Calculated properties

[hybrid DFT (HSE06)] TiNb₂Mo₄Al in R3̄m, Al_Mo⁰ defect (14-fold site), 32-atom cell, from the pure elements (remark: doubtful: it includes the strain energy of another functional's geometry): formation energy E_f = -0.83 eV
[hybrid DFT (HSE06)] K₃H₂F(100) in Immm, 7.7 Å film: slab thickness between the outermost nuclei = 5.791 angstrom, minimum atomic pair distance r_min = 2.524 angstrom
[DFT (PBEsol)] Cu₃Zn in C2/m, v_Cu⁰ defect (site 1 of 3), 32-atom cell, Zn-rich: formation energy E_f = 0.95 eV
[r2SCAN+rVV10] tin(IV) sulfide in C2/m, P_S defect, 1 in 24 (remark: doubtful: it includes the strain energy of another functional's geometry): ΔE_sub = 1.92 eV
[N12] Sr₂In₃Bi₂(110) in C2/m, 4.7 Å film (remark: doubtful): mean density of states in a window of roughly ±0.2 eV centred on EF = 0.443 states/eV per atom
[DFT (r2SCAN)] CoNiInSb(100) in P2₁, 9.7 Å film: work function = 4.49 eV
[SCAN+rVV10] Ta4Cr in I4/m, (100) surface, 7.2 Å film: mean density of states in a window of roughly ±0.2 eV centred on EF = 1.098 states/eV per atom
[DFT (r2SCAN)] Zn₂Pt₁₉Ag₁₅ in Cm, far pair (remark: doubtful: the cell, or its vacuum, may be too small for this result): E(pair) − E(isolated defects) = -0.204 eV
[DFT (PBEsol)] Hf5NbAl2C4 in P3m1, neutral C interstitial, 36-atom cell: largest atomic shift in the host crystal = 0.169 angstrom
[DFT (PBEsol)] Ag₆ZnGa in P4/mmm, Znᵢ⁰ defect, 32-atom cell, from the pure elements: formation energy E_f = 1.81 eV
[DFT (PBEsol)] monoclinic tungsten arsenide (WAs2) in C2/m, #12, Br-for-As substitution (6-fold site), 8.33% Br-doped: mean density of states in a window of roughly ±0.4 eV centred on EF = 0.501 states/eV per atom
[DFT (r2SCAN)] CaPd4In2, (100) film, about 12 Å thick (on the ordered crystal's own axes), with Mg for the outermost Ca: calculated VBM–CBM gap = 0.00 eV
[hybrid DFT (HSE06)] low quartz (silicon dioxide), Fe_Si defect, 1 in 9 (remark: doubtful): calculated widest DOS gap near the Fermi level EF = 2.300 eV [experiment: undoped SiO2 (α-quartz, P3121): band gap 8.9 eV]
[vdW-DF-cx] Cd4ZrTiO8 in P2221 (remark: doubtful: it includes the strain energy of another functional's geometry): formation enthalpy = -2.26 eV atom⁻¹
[LAK] wurtzite-derived orthorhombic zinc tin nitride(010) in Pna2₁, 10.1 Å film: ionization energy = 5.65 eV
[MACE-MPA-0 (machine-learned potential)] CaZn₃Ga in I4mm: lowest optical phonon frequency at Γ (imaginary shown as negative) = 66.77 1/cm
[r2SCAN+rVV10] L12 CrPt3 in Pm-3m, Sb substituting for Cr, 1 in 8: mean density of states in a window of roughly ±0.4 eV centred on EF = 1.032 states/eV per atom, spin polarisation of the electronic states near the Fermi level = 49.69 %, largest local spin magnetic moment μ_spin = 3.235 μ_B
[hybrid DFT (HSE06)] LaRhGe(001) in C2/m, 20.7 Å film (remark: doubtful: it includes the strain energy of another functional's geometry): surface energy γ = 0.84 J m-2
[hybrid DFT (HSE06)] In3PSb2 in P-3m1, Si substituting for P, 1 in 4: mean density of states in a window of roughly ±0.4 eV centred on EF = 0.417 states/eV per atom
[r2SCAN+SOC] La₂GaTe in R3̄m (remark: doubtful: it includes the strain energy of another functional's geometry): formation enthalpy = -1.19 eV atom⁻¹
[DFT (r2SCAN)] Sn₅Ge₅Si₆ in P1, Sn_Ge⁰ defect (site 1 of 5), 32-atom cell, from the pure elements: formation energy E_f = 0.08 eV
[hybrid DFT (HSE06)] Sc₄RuPd₃(110) in P4/mmm, 4.5 Å film (remark: doubtful): mean density of states in a window of roughly ±0.2 eV centred on EF = 0.564 states/eV per atom
[DFT (PBEsol)] Co2Al3 in I4/mmm, (101) surface, 8.6 Å film: calculated VBM–CBM gap = 0.00 eV
[hybrid DFT (HSE06)] MnIr₄(110) in I4/m, 8.5 Å film (remark: not the ground state; doubtful: it includes the strain energy of another functional's geometry): surface energy γ = 3.31 J m-2
[DFT (r2SCAN)] AuSb in Fm-3m, (110) surface, 4.0 Å film: work function = 4.35 eV
[r2SCAN+D3(BJ)] Ga₂SeS in Cm: B0 = 33 GPa
[r2SCAN+rVV10] NbCu₂ in P6/mmm, Mo_Nb defect, 1 in 12: mean density of states in a window of roughly ±0.4 eV centred on EF = 0.355 states/eV per atom
[DFT (r2SCAN)] Na₂Li₂CaBi₂(112̄0) in R3̄m, 4.9 Å film: ionization energy = 3.28 eV
[DFT (PBEsol)] LiPtIn2 in Fm-3m, neutral In vacancy, 32-atom cell, from the pure elements (remark: doubtful): formation energy E_f = 0.47 eV
[DFT (PBEsol)] LaInOSe₂ in Aem2, v_La⁰ defect, 30-atom cell, from the pure elements (remark: doubtful): formation energy E_f = 10.68 eV
[r2SCAN+SOC] Sc₄Au₃In(112̄0) in R3̄m, 4.8 Å film: work function = 3.87 eV
[vdW-DF3-opt2] TiNb₅Mo₆(001) in Immm, 6.8 Å film: calculated VBM–CBM gap = 0.00 eV